According to r2SCAN+rVV10, the reaction La-O + HF → La-F + H-O of one molecule with one La-O bond in amorphous La2Hf2O7 (at one 2.58 Å bond picked as typical, with the attacked La bonded to 9 O, and the leaving O to 2 Hf and 2 La at angles of 92°, 98° and 140° to the bond, before the molecule comes) (remark: a learned potential made the glass) has a q_Bader(attacked La) of 2.21 e and a Bader charge on the leaving O atom of -1.34 e.

At the r2SCAN+rVV10 level, the reaction La-O + NH3 → La-NH2 + H-O of one molecule with one La-O bond in amorphous La2O3 network (representative La–O bond of 2.46 Å, attacked La 7-coordinated by O, leaving O bonded to 4 La at 104°, 106° and 135° to the bond, pristine glass before the molecule arrives) (remark: a learned potential made the glass) shows a q_Bader(attacked La) of 2.08 e and a Bader charge on the leaving O atom of -1.40 e.